DFT (PBE) run on NbO2 (niobium dioxide) (C2/m), (001) facet, 18.9 Å thin film finished: work function Φ = 2.5 eV